[HSE] Cr2NiB2 in Immm: D(E) averaged from about 0.4 eV below to about 0.4 eV above E_F = 0.341 states/eV per atom
[r²SCAN] GaI5Rb4(1 0 0) surface in I4, 11.2 Å film: average nearest-neighbor distance = 3.396 angstrom, z_max − z_min of the slab's atomic positions = 10.45 angstrom, minimum atomic pair distance r_min = 2.944 angstrom